Simulation summary

the surface reaction NH3(ads) + Cl(ads) → NH2(ads) + HCl(ads) on Mo(110) bearing 8.9 preadsorbed Cl per nm² (simulation cell of 1.12 nm² in the surface plane) was studied in r2SCAN+rVV10//rev-vdW-DF2 (remark: the same calculation in rev-vdW-DF2 missed its lab check on clean surfaces' barriers; the barrier may be too high, as the path starts above the reactants' lowest state; the layer rearranges into a higher form than its reference, and a lower one may exist), where its reverse activation barrier from the separately adsorbed products equals 0.24 eV.

the reaction SiH* → H* + Si* on Rh(211) precovered with 20.6 Si per nm² (1.07 nm² cell) was studied in optB88-vdW//rev-vdW-DF2 (remark: the same calculation in rev-vdW-DF2 missed its lab check on clean surfaces' barriers; the surface itself rearranges; the layer rearranges into a lower form than its reference; an adsorbed state may be short-lived; the layer has a lower arrangement that the search missed; the barrier may be too high, as the path starts above the reactants' lowest state; counts from the reactant's rearranged layer; the top may be too high, as its layer is in a higher form than the reactant's; a lower path, on which other bonds change too, may exist), where its reverse activation barrier from the separately adsorbed products equals 1.06 eV.